At the GGA-PBEsol level, ferroelectric orthorhombic (Pca2_1) HfO2 with 1.56% uncompensated oxygen vacancies (per O site) (zero stress, Hf32O63 supercell, homogeneous polarization switching via the tetragonal phase) (remark: not checked against measurements) shows a polarisation switching barrier of 78.2 meV per formula unit, an energy of the switched state relative to the initial state, with the dopant sites unchanged of 0.0 meV per formula unit and a spontaneous polarization P_s (half the switched charge along c) of 55.1 μC/cm².
According to r2SCAN+rVV10 on rev-vdW-DF2 geometries, an ordered monolayer of the thiol C4H10S (R-SH → RS* + ½ H2, R = butyl) on bare Mo(110) (remark: this kind of calculation missed its lab check) has a SAM packing density with the lowest energy per adsorbate (3.58 vs 4.09 vs 4.77) of 3.58 molecules/nm².
At the r²SCAN level, an O vacancy in amorphous In-Ga-Zn oxide (In:Ga:Zn = 2:1:2) (mean over sites) (remark: a learned potential made the glass; probably too shallow; leaves out levels buried in the valence band, so may be too shallow; some of its traps are shallow in r2SCAN, and may ionise in a larger cell) shows an occupied defect Kohn–Sham eigenvalue relative to the CBM, charge 0 of -0.61 eV.
According to HSE06 ΔSCF on r2SCAN geometries, a sulfur atom occupying a nitrogen lattice site next to a gallium monovacancy (SN–VGa) in GaN (gallium(III) nitride) (charge -2, atom: N with 3 Ga at 1.85 Å, 2.1 Å from the defect) (remark: such values missed their lab check) has a ΔE_B(N 1s) relative to the perfect crystal of -2.29 eV.